DFT results

* nitrogen-on-oxygen substitutional defect in InGaZnO₄ (amorphous), O site with bonds of 1.97 Å to Zn, 2.01 Å to Ga, and 2.11 and 2.54 Å to In before substitution: HSE (remark: a learned potential made the glass; not checked against measurements, and a related check on crystals missed; a single hole may be bound too weakly; one site in one model) effective correlation energy U_eff 0.23 eV